Computed values

We ran r²SCAN+rVV10 on a free-standing (100) film of 6 cation layers cut from polar orthorhombic (Pca21) ZrO2 (polar axis c, with 1 × (O replaced by 2 Cl) on each face per 26 Å² cell) (remark: not checked against measurements) and found that its surface stress along the cell's 5.06 Å edge (positive if tensile) is -2.59 N/m, its surface stress perpendicular to the cell's 5.06 Å edge (positive if tensile) is -4.67 N/m and its magnitude of the shear surface stress along the cell's 5.06 Å edge is 1.85 N/m.